DFT results

1. rhodium aluminide in No. 221, iridium diffusion by exchange with a vacancy, on Rh's site, paired with a vacancy of Rh: PBEsol on r2SCAN geometries (remark: not checked against measurements; activation energies built on it missed their lab check) Em (3D) 4.25 eV, E_saddle,max (solute hops) − E_min (solute–vacancy pair) 4.25 eV
2. interstitial B diffusion along the Σ3 (112)[1-10] symmetric tilt boundary of CsCl-type RuAl: RPBE (remark: not checked against measurements) migration barrier along [1-10] 1.75 eV, migration barrier along [11-1] 2.41 eV, minimum migration barrier over directions, relative to the bulk value 0.45 eV, migration barrier in the easiest direction minus the bulk's, plus the segregation energy -0.83 eV
3. divanadium nitride in No. 162, rhenium diffusion by exchange with a vacancy, on V's site, paired with a vacancy of V: r²SCAN (remark: not checked against measurements; activation energies built on it missed their lab check) migration barrier within the (001) plane 3.41 eV, Em (3D), upper bound 3.45 eV, E_saddle,max (solute hops) − E_min (solute–vacancy pair) 3.41 eV
4. Ta4N3 in I4/mmm, Rh migration by the interstitial mechanism, vacancy-ordered rock-salt structure: PBEsol on r2SCAN geometries (remark: not checked against measurements) migration barrier within the (001) plane 3.33 eV, Em (3D), upper bound 4.40 eV, solution energy at the highest saddle point, relative to bulk Rh 7.87 eV
5. niobium disilicide in No. 180, scandium diffusion by exchange with a vacancy, on Nb's site, paired with a vacancy of Nb: optB86b-vdW on r2SCAN geometries (remark: not checked against measurements; an upper bound; activation energies built on it missed their lab check) migration energy along [001] 4.86 eV, Em (3D), upper bound 4.86 eV, E_saddle,max (solute hops) − E_min (solute–vacancy pair) 4.86 eV
6. AlTi2N in No. 194, palladium diffusion by exchange with a vacancy, on Al's site, paired with a vacancy of Al: PBEsol on r2SCAN geometries (remark: not checked against measurements; activation energies built on it missed their lab check) migration barrier within the (001) plane 0.81 eV, E_saddle,max (solute hops) − E_min (solute–vacancy pair) 0.71 eV
7. MoN in Pnma, Y migration by the vacancy mechanism, on Mo's site, paired with a vacancy of Mo, axes b < c < a: PBEsol on r2SCAN geometries (remark: not checked against measurements; the perfect host can distort, which makes this less sure; a structure wasn't relaxed in its final electronic state; activation energies built on it missed their lab check) migration energy along [010] 3.45 eV, upper-bound migration barrier for diffusion in the (100) plane 3.75 eV, Em (3D), upper bound 3.84 eV, E_saddle,max (solute hops) − E_min (solute–vacancy pair) 1.02 eV
8. vanadium aluminum carbide in No. 194, niobium interstitial migration: RPBE on r2SCAN geometries (remark: not checked against measurements) migration barrier within the (001) plane 1.34 eV, Em (3D), upper bound 4.65 eV, solution energy at the highest saddle point, relative to bulk Nb 5.33 eV
9. α-quartz germania, iron interstitial migration, path: the lowest for long-range travel along one line, charge +2: HSE (remark: not checked against measurements) migration barrier 0.03 eV
10. HfC in Fm-3m, In migration by the interstitial mechanism: optB86b-vdW on r2SCAN geometries (remark: not checked against measurements) Em (3D) 3.25 eV, solution energy at the highest saddle point, relative to bulk In 12.97 eV, relative energy of the true interstitial configuration, referenced to the most stable configuration with the atom on a host site 1.81 eV, activation energy for migration as a true interstitial, with no stop on a host atom's site 1.44 eV
11. nickel disilicide in No. 225, palladium interstitial migration: optB86b-vdW on r2SCAN geometries (remark: not checked against measurements) Em (3D) 1.44 eV, solution energy at the highest saddle point, relative to bulk Pd 2.88 eV
12. cubic yttria in No. 206, gold interstitial migration, path: the lowest for long-range travel, charge -1: r²SCAN (remark: not checked against measurements) migration barrier 1.59 eV